Simulation summary

rSCAN run on BN (space group P-6m2), neutral N vacancy (site 1 of 2), 48-atom cell, B-rich (remark: doubtful: it includes the strain energy of another functional's geometry) finished: defect formation enthalpy ΔH_f = 5.51 eV
HSE06@PBE run on ordered Hf0.5Zr0.5Se2 (space group P2_1/m), (010) slab, 4.0 Å thick film finished: calculated minimum direct band gap = 2.695 eV
DFT-LDA run on C54 TiSi2 (space group Fddd), (001) slab, 4.3 Å thick film finished: density of states N(E) averaged over approximately E_F ± 0.2 eV = 0.786 states/eV per atom
PBEsol+D3 run on InGa3Se4 (space group P3m1), P substituting for Se (site 4 of 4), 1 in 16 (remark: doubtful) finished: net spin magnetisation per cell = 0.209 Bohr magnetons, highest spin magnetic moment among all atomic sites = 0.016 Bohr magnetons
LAK run on BaSi6N8 (space group Imm2), C_N (site 3 of 3), 1 in every 16 substituted finished: net spin magnetisation per cell = 1 Bohr magnetons, highest spin magnetic moment among all atomic sites = 0.363 Bohr magnetons
SCAN run on Al4As2PSb (space group Pm) finished: hole effective mass m_h* harmonically averaged over directions = 0.256 m₀
DFT-LDA run on VCrH (space group Cm), (010) slab, 7.2 Å thick film (remark: doubtful) finished: density of states N(E) averaged over approximately E_F ± 0.2 eV = 0.807 states/eV per atom
DFT (PBEsol) run on Mg4Sn2SiGeN8 (space group P1) finished: volume = 12.5 Å^3/atom
DFT (PBE) run on WMoC (space group P21212), (010) surface, 10.5 Å film finished: surface energy γ = 3.28 J/m2
DFT (PBE) run on AgNiAl (space group I4mm), Co_Ni, 1 in every 9 substituted finished: energy of substitution = 0.55 eV
DFT (PBEsol) run on LiB2C4 (space group Amm2), (010) slab, 7.9 Å thick film finished: surface energy γ = 3.64 J/m2
DFT-LDA run on InSb (space group Pmmn) (remark: doubtful) finished: heat of formation = -0.02 eV/atom; vs measured: InSb (cubic, F-43m): formation enthalpy -30.5 kJ/mol (298 K)
r2SCAN meta-GGA run on BiSeBr (space group Pnma) finished: hole effective mass m_h* harmonically averaged over directions = 1.408 m₀
PET-OMat-S (machine-learned potential) run on TiS2 (space group P-3m1) (remark: doubtful: it includes the strain energy of another functional's geometry) finished: heat of formation = -1.26 eV/atom; vs measured: formation enthalpy -407.1 kJ/mol (A (low-temperature solid), 298 K)
DFT (PBE) run on ordered In0.5Al0.5N (space group I-42d), (110) slab, 8.4 Å thick film finished: calculated minimum direct band gap = 0.920 eV; vs measured: In0.5Al0.5N (alloy, wurtzite, P63mc): optical gap 2.56 eV (film, sputtered on sapphire, degenerate n-type 10^20-10^21 cm-3, Burstein-Moss shifted)
LDA+SOC run on Mg3Au (space group P6_3/mmc), (0001) slab, 17.2 Å thick film finished: density of states N(E) averaged over approximately E_F ± 0.2 eV = 0.348 states/eV per atom
DFT (PBEsol) run on ZrTa2C3 (space group P-3m1), (10-10) slab, 11.0 Å thick film finished: electron work function = 4.46 eV
DFT (PBE) run on GaSb, (110)-oriented film, approximately 11 Å thick, with As on the outermost Sb sites finished: mean NN distance = 2.591 Å, thickness t measured between outermost atomic centres = 8.822 Å, distance from a substituted site to the nearest host atom in the film = 2.505 Å
HSE06 hybrid DFT run on MoSe2, isolated sheet finished: ionization potential = 5.70 eV
PW91 run on ordered MnSb0.25As0.75 (space group P-6m2) finished: net magnetization = 1.45 μ_B/atom
B3LYP run on CoP2 (space group P2_1/c), (010) slab, 11.1 Å thick film (remark: doubtful: the step to a band edge, which was taken from another method's bands, may not hold here) finished: electron affinity (EA) = 4.64 eV
r2SCAN meta-GGA run on fluorite CdF2 (space group Fm-3m) finished: polycrystalline longitudinal sound velocity = 4.994 km/s, polycrystalline shear wave velocity = 2.330 km/s, Debye temperature from elastic constants = 331.8 K; vs measured: longitudinal speed of sound 4.838 km/s (fluorite, 295 K, Hill average of single-crystal constants, ultrasonic pulse), transverse speed of sound 2.26 km/s (fluorite, 295 K, Hill average of single-crystal constants, ultrasonic pulse), Debye temperature 328 K
r2SCAN+D3(BJ) run on ordered Cd0.5Hg0.5S (space group Pca2_1), (100) slab, 7.2 Å thick film finished: ionization potential = 6.05 eV
r2SCAN meta-GGA run on HfTiV2O8 (space group P1) finished: heat of formation = -3.11 eV/atom
DFT-LDA run on anatase-type SnO2 (space group I41/amd) finished: unit-cell parameter a = 3.979 Å, unit-cell edge length c = 10.21 Å, theoretical density = 6.194 g/cc, mean NN distance = 2.047 Å, min. internuclear distance = 2.047 Å; vs measured: SnO2 (P42/mnm): density 6.95 g/cm³ (298 K)
DFT (PBEsol) run on B2 HfCo (space group Pm-3m), (110) slab, 8.8 Å thick film (remark: doubtful) finished: density of states N(E) averaged over approximately E_F ± 0.2 eV = 0.677 states/eV per atom, highest spin magnetic moment among all atomic sites = 0.000 Bohr magnetons
rigid-ion Morse (force field) run on normal spinel Mg2SnO4 (space group Fd-3m) finished: B_0 = 148 GPa
HSE06@PBE run on SnSi2Ge3 (space group I-4m2) finished: calculated minimum direct band gap = 0.758 eV
DFT (PBE) run on Li7Pb2 (space group Cmmm), neutral Vac_Li (site 1 of 6), 36-atom host supercell, Pb-rich regime finished: defect formation enthalpy ΔH_f = 0.31 eV
DFT (PBEsol) run on eskolaite (Cr2O3), neutral O_i, 40-atom host supercell, Cr-rich regime finished: defect formation enthalpy ΔH_f = 6.35 eV
DFT (PBE) run on Hf2CuAl3 (space group Cm), (010) slab, 6.4 Å thick film finished: electron work function = 4.46 eV
PBE+D3(BJ) run on In2AlGaSSe3 (space group P3m1) finished: volume = 25.9 Å^3/atom